{"compound": "the gas-phase ion-pair formation e⁻ + SnCl2(C2H4) → SnCl2⁻ + C2H4⁺ + e⁻", "method": "r2SCAN-D4//ωB97X-D3(BJ)", "remark": "not checked against measurements", "thermodynamic threshold energy at 0 K [eV]": 8.87}
{"compound": "reaction Al(C2H5)2(Cp)* → Al(C2H5)2* + (Cp)* on Al-terminated RuAl(100)", "method": "rev-vdW-DF2", "transition-state Al–C bond length for the bond being broken [Å]": 2.57, "magnitude of the TS imaginary frequency with the slab atoms held fixed [1/cm]": 20, "net QTAIM charge on the adsorbate in the transition state [e]": -0.44, "E_ZPE(TS) − E_ZPE(IS) [eV]": 0.02}
{"compound": "gas-phase reaction GaCl(NH2)2 → Ga(NH2)2 + Cl", "method": "PBE0-D3(BJ)", "d(Ga-Cl) to the leaving ligand in the reactant [Å]": 2.136, "sum of Wiberg-Mayer bond orders to the leaving ligand": 0.94, "relaxed bond force constant k_relaxed for the bond that dissociates [N/m]": 236, "Bader charge of the leaving ligand in the reactant [e]": -0.62, "unrelaxed electronic dissociation energy [kJ mol⁻¹]": 453}
{"compound": "amorphous multicomponent oxide with In, Ga and Zn cations in a mole ratio of 2:1:1", "system": "Ga atom (neighbours O at 1.91, 1.95, 1.98 and 2.02 Å; H at 1.67 Å; nearest metal Ga at 2.89 Å; 1.67 Å from the defect) at an O vacancy holding one H (charge +1; as H on metal; the missing O was bonded to 2 Ga and 1 Zn; nearest metals Ga at 1.9 Å, Zn at 1.9 Å, Ga at 2.4 Å, Ga at 2.4 Å and Ga at 3.4 Å)", "method": "LAK ΔSCF on r2SCAN geometries", "remark": "not checked against measurements; a learned potential made the glass; without the cell's charged background, about 0.2 eV higher per unit of positive charge", "ΔEB(Ga 2p) with respect to the pristine-film Ga average [eV]": 0.50}
{"compound": "3C-silicon carbide", "system": "Ru atom occupying a Si lattice site, neutral charge state", "method": "HSE06 (partly with r2SCAN force constants) + T-matrix and Boltzmann transport", "remark": "the same calculation in r2SCAN missed its lab check; may not be converged in the phonon mesh; from a small supercell, whose images affect the defect strongly", "defect concentration for a 10% reduction in lattice thermal conductivity at 300 K [per cm³]": 1.9e+18, "defect concentration for a 50% reduction in lattice thermal conductivity at 300 K [per cm³]": 6e+19}
{"compound": "bare Pt(111)", "system": "one impact of a neutral 6.8 eV Xe atom, incident at 30° from the normal, on a line that passes 0.83 Å from Pt at the top and 1.94 Å from Pt at the top, slab at 0 K, at the moment of the greatest force on the projectile", "method": "DFT (r2SCAN)", "remark": "not checked against measurements; one trajectory, not a mean", "E_pot − E_pot(slab at rest, projectile at ∞) [eV]": 4.03}
{"compound": "freestanding (001)-oriented Hf0.5Zr0.5O2 thin film 6 cation layers thick, cut from the ferroelectric orthorhombic Pca2_1 phase", "system": "polar axis c, Hf and Zr in alternate planes, in-plane lattice relaxed, with areas as cut, with 1 × (OH⁻ added on the positive face and H⁺ added on the negative face) per 26 Å² cell", "method": "HSE06 on r2SCAN+rVV10 geometries", "remark": "not checked against measurements", "γ_surf (mean of both faces, relative to the crystal and free H2O at 0 K) [J/m2]": 1.2, "energy with respect to the bulk monoclinic (P21/c) phase and isolated H2O at 0 K [meV per cation]": 387.9, "E_rel of the parent crystal (reference: bulk monoclinic P21/c) [meV per cation]": 67.1}
{"compound": "β-Si3N4(0001) with 6.0 NH2 and 6.0 NH per nm²", "system": "reaction N-H* + SiH2I2 → N-SiH2I* + HI (first ligand exchange), 1.50 nm² cell", "method": "transition-state theory on r2SCAN+rVV10", "remark": "this method missed its lab check on barriers; the products lie above the transition state", "log10 of the surface reaction rate constant in s⁻¹, starting from the adsorbed state, at 300 °C": 10.5, "log10 of the surface reaction rate constant in s⁻¹, starting from the adsorbed state, at 400 °C": 10.8}
{"compound": "tantalum nitride", "space_group": "No. 187", "system": "free-standing [10-10] NW (diameter 0.73 nm), 20 atoms per unit cell, composition Ta10N10", "method": "PBEsol on rescaled r2SCAN geometries", "calculated Eg [eV]": 0.08, "observed": "undoped TaN (ε, hexagonal B35): band gap = 0 eV (a metal, no gap)"}
{"compound": "model SiOCH: methylated a-SiO2, 2.8 Si-CH3 nm⁻², 1.4 OH nm⁻²", "system": "reaction O-[C4H12NSi]* + RuCp2 → O-Ru(C5H5)* + [C4H12NSi]C5H5 (RuCp2 = bis(cyclopentadienyl)ruthenium) at a full inhibitor layer of bis(dimethylamino)dimethylsilane (bound by SiMe2(NMe2)2 + H* → SiC4H12N* + C2H7N; 0.7 per nm²), in-plane cell area 1.45 nm², pressure of the gas 10 Pa", "method": "transition-state theory on r2SCAN+rVV10", "remark": "not checked against measurements; a higher saddle may lie on the way; one patch of a glass that a learned potential made; the slab may have a lower form; with estimated vibrations", "log10 of the site-normalized net reaction rate in s⁻¹ at 150 °C, with competing channels neglected": -36.9, "log10 of the site-normalized net reaction rate in s⁻¹ at 250 °C, with competing channels neglected": -29.4, "log10 of the site-normalized net reaction rate in s⁻¹ at 350 °C, with competing channels neglected": -24.7}
{"compound": "substitutional N on the O site in amorphous In-Ga-O (In:Ga = 1:5)", "system": "at an O site with original bond lengths of 1.87 and 1.94 Å (Ga–O) and 2.16 Å (In–O)", "method": "hybrid DFT (HSE06)", "remark": "a learned potential made the glass; not checked against measurements, and a related check on crystals missed; a single hole may be bound too weakly; one site in one model; includes a lasting rearrangement of the glass", "Ec − ε(+/0) [eV]": 1.24, "ε(+/0) − Ev [eV]": 1.89}
{"compound": "electron-induced dipolar dissociation of gaseous ZrF(OH)3 into F⁻ and Zr(OH)3⁺", "method": "PBE0-D3(BJ)//ωB97X-D3(BJ)", "remark": "not checked against measurements", "thermodynamic threshold energy at 0 K [eV]": 9.65}
{"compound": "monoclinic ZrO2", "space_group": "P21/c", "system": "F on O's site, charge 0, spin 1/2, on the O site with 3 Zr at a mean 2.09 Å, about C1 symmetry, nucleus: Zr with 7 O at 2.03 to 2.29 Å, 3.95 Å from the atom with the most spin", "method": "DD-PBE0 on HSE06 geometries", "remark": "not checked against measurements", "quadrupolar coupling constant of ⁹¹Zr [MHz]": -27.6}
{"compound": "low-density a-InGaZnO4 (ρ = 5.24 g/cm³)", "system": "Ga atom (neighbours O at 1.96, 1.97, 2.00 and 2.01 Å; H at 1.58 Å; nearest metal Zn at 2.93 Å; 1.58 Å from the defect) at interstitial H (charge -1; as H on metal; nearest metals Ga at 1.6 Å, In at 2.7 Å, Ga at 2.7 Å, Ga at 2.9 Å and Zn at 2.9 Å)", "method": "HSE06 on r2SCAN geometries", "remark": "such values missed their lab check; a learned potential made the glass; usually not the lowest form at this charge", "NQCC C_Q for Ga-71 [MHz]": -30.4, "asymmetry parameter η of the electric field gradient tensor": 0.73}
{"compound": "gaseous Zr(NMe2)3⁻", "system": "singlet, anion of: tris(dimethylamido)zirconium", "method": "r2SCAN-D4//ωB97X-D3(BJ)", "remark": "more diffuse functions might bind the anion more", "E(triplet) − E(singlet) [eV]": 0.34}
{"compound": "hcp Ru(0001) / Ta-terminated rocksalt TaN(111) (11 atomic planes) / hcp Ru(0001)", "system": "written from the bottom layer up, lattice-matched with 4:3:4 surface cells, strains up to 0.3%, close-packed rows misoriented by 30° at the lower interface and 30° at the upper", "method": "PBEsol + Landauer transport", "remark": "the same calculation in r2SCAN missed its lab check on sharp joins of pure metals; an idealized interface", "RA [fΩ m²]": 1.57, "average electron reflection coefficient [%]": 72.2, "area-normalized Landauer conductance [×10¹⁵ S/m²]": 0.4604}